First-principles data

According to r2SCAN meta-GGA, Ge4Y2Zr3 (P21/c) has a shear modulus of 69 GPa and a Young's modulus of elasticity of 170 GPa.